YRuIrSi2 in I-4m2, No. 119; r²SCAN; plasma frequency 4.99 eV; rms Fermi velocity 7.21 ×10⁵ m/s; resistivity times mean free path 14.4 ×10⁻¹⁶ Ω m²; lowest plasma frequency 4.29 eV; highest plasma frequency 6.16 eV; resistivity times mean free path along best axis 9.58 ×10⁻¹⁶ Ω m²
Hf2MnPt9 in P4/mmm, No. 123; r²SCAN; log moment slope with log volume 0.34; hydrostatic bulk modulus 239 GPa
Na2S2O8 in P-1; r²SCAN; elastic constant (C24) 1.5 GPa; elastic constant (C25) -1.5 GPa; elastic constant (C26) 9.9 GPa; elastic constant (C34) 3.9 GPa; elastic constant (C35) -0.2 GPa; elastic constant (C36) -7.2 GPa
CaCrF6 in Fm-3m, No. 225; r²SCAN+U; electron density of states mass 4.1 m_e; effective density of conduction states at 300 K 2.1e+20 per cm³; distance to the next conduction band of its spin 2.82 eV; distance to the conduction bottom of the other spin 1.51 eV; hole mass 11 m_e; hole density of states mass 11 m_e
ZrCu2Zn9 in P6/mmm; r²SCAN; formation energy -0.13 eV/atom
Ti3Ru4Ge in Pmmm; r²SCAN; unscreened plasma energy of free electrons 2.42 eV; least unscreened plasma energy over polarisations 1.97 eV; lowest plasmon 12.03 eV; sunlight absorbed by an opaque piece 44 %; daylight through a 10 nm film 11 %; width of hyperbolic range 0.00 eV
BaZnSe2 in Pmc21; r²SCAN+rVV10 shifted to the HSE06 gap; refractive index at long wavelengths 2.43; electronic permittivity 5.91; refractive index at 589 nm 2.76; birefringence at long wavelengths 0.018; birefringence at 589 nm 0.077; onset of direct absorption at 1 per μm 2.06 eV
C6H6As2Cl4N2 in P-1, No. 2; r²SCAN+rVV10; energy above hull 206 meV/atom; cohesive energy 4.32 eV/atom; density 2.28 g/cm³
Pr3Ni6Ga2 in Im-3m, No. 229; r²SCAN; electrons outside the atoms per formula unit 0.05
K3Ca(PO4)2 in C2/m; r²SCAN; mean electron effective mass 2.30 m_e
SrMg5Ge2 in Immm; r²SCAN; resistivity times mean free path along worst axis 54.5 ×10⁻¹⁶ Ω m²
Rh2PdB2 in Cc, No. 9; r²SCAN; resistivity times mean free path along worst axis 22.6 ×10⁻¹⁶ Ω m²
Ti4Ta2WMo2 in P-1, No. 2; r²SCAN; states at the Fermi level per eV per atom of its element (Ti 3d) 1.02; states at the Fermi level per eV per atom of its element (Ta 5d) 0.71; states at the Fermi level per eV per atom of its element (W 5d) 0.50; states at the Fermi level per eV per atom of its element (Mo 4d) 0.45
Sc4CBi2 in I4/mmm; r²SCAN; states at the Fermi level 0.72 per eV per atom
Sr2Ir4GeAs3 in P-4m2; r²SCAN; electrons per atom (filled shells, As 4s) 1.6; band centre from the Fermi level (filled shells, As 4s) -12.31 eV; electrons per atom (filled shells, As 4p) 3.6; band centre from the Fermi level (filled shells, As 4p) -4.82 eV
LaScMoO6 in P312, No. 149; r²SCAN shifted to the HSE06 gap; refractive index at 589 nm (across c) 2.29; refractive index at 589 nm (along c) 2.23
HgZnGeS4 in I-4, No. 82; r²SCAN; mean Bader basin volume (Hg) 24.4 Å³; mean Bader basin volume (Zn) 13.4 Å³; mean Bader basin volume (Ge) 13.0 Å³; mean Bader basin volume (S) 26.7 Å³
KAgZnCl5 in C2/c, No. 15; r²SCAN+rVV10; electrons per atom (filled shells, Cl 3p) 5.6; band centre from the valence band top (filled shells, Cl 3p) -2.02 eV
Bi2GeO5 in Cm, No. 8; r²SCAN; mean Bader charge (Bi) 1.92 e; mean Bader charge (Ge) 2.44 e; mean Bader charge (O) -1.26 e
LaAcI4 in P2/m; r²SCAN+rVV10; volume 41.5 Å³/atom
RuPd4Pt5 in P4/mmm, 99Ru Mössbauer spectrum; r²SCAN; isomer shift against Ru metal (Ru) -0.24 mm/s; quadrupole coupling (Ru) -0.08 mm/s; field gradient Vzz (Ru) -1.04 ×10²¹ V/m²; field gradient's asymmetry (Ru) 0.00
Ti3CO in C2/c, No. 15; r²SCAN; formation energy -1.57 eV/atom
Ca2ScNi9 in R-3m, No. 166; r²SCAN; quadrupole coupling size (Sc) 19.6 MHz; highest NQR line (Sc) 4.19 MHz
Ba2PaPuO6 in P21/c, No. 14; r²SCAN; energy above hull 0.0 meV/atom; cohesive energy 6.58 eV/atom; density 8.08 g/cm³; formation energy with spin-orbit coupling -3.514 eV/atom; vs measured: Ba2PaPuO6 (cubic, Fm-3m): density = 8.34 g/cm³